Computed values

[r2SCAN meta-GGA] BaMgGeO4 (space group P63): ρ = 4.39 g/cm3, signed distance to the hull of all other phases (positive above) = 50 meV atom⁻¹, cohesive energy = 5.32 eV/atom
[r2SCAN meta-GGA] SrZn(CO₃)₂ (space group No. 118) (remark: without LO-TO splitting): ω_max(Γ) = 1637 cm^-1